DFT results

compound  system  functional  remark  result
amorphous SiO₂ film surface with an areal OH density of 4.1/nm²  reaction O-[C3H9Si]* + MoCl5 → O-MoCl4* + [C3H9Si]Cl at a full inhibitor layer of (dimethylamino)trimethylsilane (bound by SiMe3(NMe2) + H* → SiC3H9* + C2H7N; 2.8 per nm²), less one molecule per cell,, surface cell area 1.45 nm², p = 10 Pa  transition-state theory on optB88-vdW//r²SCAN+rVV10  not checked against measurements; an unconfirmed saddle; one patch of a glass that a learned potential made; the slab has a lower form; with estimated vibrations  log10 of the rate constant of the reaction from the adsorbed state in s⁻¹ (400 °C) -1.1
clean Ru(0001)  reaction Ru(tmm)(CO)3 → Ru(tmm)(CO)2* + CO* (Ru(tmm)(CO)3 = tricarbonyl(trimethylenemethane)ruthenium) at a full inhibitor layer of CF3COOH (bound by CF3COOH → C2O2F3* + ½ H2; 6.3 per nm²), surface cell area 1.57 nm², p = 10 Pa  transition-state theory on rev-vdW-DF2//r²SCAN+rVV10  not checked against measurements; a structure isn't fully relaxed; a surface atom is drawn up, over an unknown barrier; from a constrained structure, not a true saddle; its electronic state is in doubt; other bonds change too; the inhibitors move aside, over an unknown barrier; the top may be a constrained point on the way into the layer; with estimated vibrations  log10 of the rate constant of the reaction from the adsorbed state in s⁻¹ (250 °C) -46.5
a-Al₂O₃ with 7.2 F/nm²  reaction SiMe3(NMe2) → SiMe3* + NMe2* (SiMe3(NMe2) = (dimethylamino)trimethylsilane), surface cell area 1.11 nm², p = 10 Pa  transition-state theory on rev-vdW-DF2//r²SCAN+rVV10  this method missed its lab check on sticking probabilities; one patch of a glass that a learned potential made; the slab has a lower form; with estimated vibrations  log10 of the rate constant of the reaction from the adsorbed state in s⁻¹ (250 °C) -6.7
amorphous HfO₂ film surface with an areal OH density of 6.7/nm²  reaction O-H* + Hf(NMe2)4 → O-Hf(NMe2)3* + HNMe2 (Hf(NMe2)4 = tetrakis(dimethylamido)hafnium) at a full inhibitor layer of ethanol (bound by EtOH + OH* → C2H5O* + H2O; 5.9 per nm²), surface cell area 1.19 nm², p = 10 Pa  transition-state theory on rev-vdW-DF2//r²SCAN+rVV10  not checked against measurements; a lower path may exist; from a constrained structure, not a true saddle; one patch of a glass that a learned potential made; with estimated vibrations  log10 of the rate constant of the reaction from the adsorbed state in s⁻¹ (250 °C) -32.7
amorphous Si₃N₄ with surface densities of 4.3 NH₂ and 4.3 NH per nm²  reaction [C2F3O2]* + Ru(tmm)(CO)3 → [C2F3O2]Ru(tmm)(CO)2* + CO (Ru(tmm)(CO)3 = tricarbonyl(trimethylenemethane)ruthenium) at a full inhibitor layer of CF3COOH (bound by CF3COOH + NH2* → C2O2F3* + NH3; 3.4 per nm²), less one molecule per cell,, surface cell area 1.16 nm², p = 10 Pa  transition-state theory on HSE06-D3(BJ)//r²SCAN+rVV10  not checked against measurements; an unconfirmed saddle; its edge-sharing tetrahedra may be unusually reactive; one patch of a glass that a learned potential made; the slab has a lower form; with estimated vibrations  log10 of the rate constant of the reaction from the adsorbed state in s⁻¹ (250 °C) -4.3
pristine TiN(100)  reaction [C6H4N3]* + Ru(tmm)(CO)3 → [C6H4N3]Ru(tmm)(CO)2* + CO (Ru(tmm)(CO)3 = tricarbonyl(trimethylenemethane)ruthenium) at a full inhibitor layer of benzotriazole (bound by benzotriazole → C6H4N3* + ½ H2; 5.0 per nm²), surface cell area 1.78 nm², p = 10 Pa  transition-state theory on optB88-vdW//r²SCAN+rVV10  not checked against measurements; from a constrained structure, not a true saddle; other bonds change too; with estimated vibrations  log10 of the rate constant of the reaction from the adsorbed state in s⁻¹ (250 °C) -48.3
clean W(110)  reaction [C2H3O2]* + Mo(MeCp)(CO)2(NO) → [C2H3O2]Mo(MeCp)(CO)(NO)* + CO (Mo(MeCp)(CO)2(NO) = dicarbonyl(methylcyclopentadienyl)(nitrosyl)molybdenum) at a full inhibitor layer of acetic acid (bound by AcOH → C2H3O2* + ½ H2; 7.4 per nm²), less one molecule per cell,, surface cell area 1.48 nm², p = 10 Pa  transition-state theory on optB88-vdW//r²SCAN+rVV10  not checked against measurements; an unconfirmed saddle; with estimated vibrations  log10 of the rate constant of the reaction from the adsorbed state in s⁻¹ (250 °C) -11.7